- RuAl2(101) deposited on Ca2Ge(001), lattice match 2: r2SCAN+rVV10 with HSE06 band edges valence offset (film less substrate) 0.418 eV, conduction offset (film less substrate) 0.317 eV
- SrCO3(101) on a Cd2GeAs4(001) substrate: r2SCAN+rVV10 work of separation 0.270 J/m², shortest distance across 2.23 Å, interface dipole -0.651 eV